Crystal; Symmetry; System; Functional; Remark; Result
WHfB3; Cmcm, #63; -; DFT (r2SCAN); -; calculated electronic band gap 0.00 eV
Pna21 MgSiN2(100) on Pmc21 AlGaN2(010) [wurtzite (10-10)]; -; -; r2SCAN+rVV10 with HSE06 band edges; -; "valence band discontinuity ΔE_v (positive if higher in MgSiN2) -0.271 eV; conduction band discontinuity ΔE_c (positive if higher in MgSiN2) 0.928 eV"
GaGeTe/GaSe bilayer; -; -; r2SCAN+rVV10 with HSE06 band edges; -; conduction band discontinuity ΔE_c (positive if higher in GaGeTe) -0.351 eV
olivine-type Cd2GeO4; Pnma, #62; (100)-oriented surface; DFT (r2SCAN); -; VBM depth below vacuum 6.16 eV
WC (10-10)/Rh (110) stack; -; -; r2SCAN+rVV10; -; "work of separation 4.68 J/m²; closest atomic contact across the interface 1.94 angstrom; Φ(WC) − Φ(Rh) 0.922 eV"
Ca3Y on top of a-HfO2; -; -; r2SCAN with HSE06 band edges; "a learned potential made the glass; doubtful"; hole injection barrier 4.63 eV
BaO (100)/RbF (100) stack; -; -; r2SCAN+rVV10; -; "work of separation 0.713 J/m²; closest atomic contact across the interface 2.79 angstrom; interface dipole barrier 0.720 eV"
Ba3P2O8 (01-15)/BaAl2Te4 (100) heterointerface; -; -; r2SCAN+rVV10 with HSE06 band edges; -; "valence band discontinuity ΔE_v (positive if higher in Ba3P2O8) -2.95 eV; conduction band discontinuity ΔE_c (positive if higher in Ba3P2O8) 2.10 eV"
MgI2 (0001)/SrIn2P2 (0001) stack, coincidence cell 2; -; -; r2SCAN+rVV10; -; "work of separation 0.247 J/m²; closest atomic contact across the interface 3.75 angstrom; interface dipole barrier -0.677 eV"
AlTa3C2 MAX phase; -; partner: Al(001); r2SCAN+rVV10; -; "W_ad on Al(001) (r²SCAN+rVV10) 1.47 J/m²; W_ad/W_coh with Al(001) (r²SCAN+rVV10) 0.60; γ_int with Al(001) (r²SCAN+rVV10) 2.36 J/m²"
F-43m ZnTe(110) on R-3m Tl2O(0001); -; -; r2SCAN+rVV10 with HSE06 band edges; -; "valence band discontinuity ΔE_v (positive if higher in ZnTe) -0.272 eV; conduction band discontinuity ΔE_c (positive if higher in ZnTe) 0.799 eV"
Si (110)/Zn2PN3 (100) heterointerface; -; -; r2SCAN+rVV10 with HSE06 band edges; -; "valence band discontinuity ΔE_v (positive if higher in Si) 2.02 eV; conduction band discontinuity ΔE_c (positive if higher in Si) -1.07 eV"